DFT results

Task: estimate the MEAM (force field) result for Fe<sub>7</sub>Mn [I4/mmm, no. 139].
Answer: Hill-averaged shear modulus G<sub>H</sub> 83.45 GPa, VRH-averaged elastic modulus E 214.2 GPa, C<sub>11</sub> 294.3 GPa, C<sub>12</sub> 68.41 GPa, C<sub>13</sub> 130.5 GPa and C<sub>33</sub> 235.0 GPa

Task: estimate the HSEsol result for TaTl<sub>3</sub>S<sub>3</sub>Se [R3m, no. 160].
Answer: calculated widest band gap in the vicinity of the Fermi level 2.835 eV and calculated HOMO-LUMO gap 2.835 eV